formula & functional & Mg-Si distance (new bond, first product) [angstrom] & Mg–Si Mayer bond order in the first product (new bond) & Hirshfeld charge of Mg in the first product [e] & length of the newly formed H–C bond in the second product [angstrom] & MBO(H–C) for the new bond in the second product \\
\hline
gas-phase silylation MgCp2 + SiH4 → Mg(SiH3)Cp + CpH & ωB97X-D3(BJ) & 2.54 & 0.88 & 0.46 & 1.11 & 0.92 \\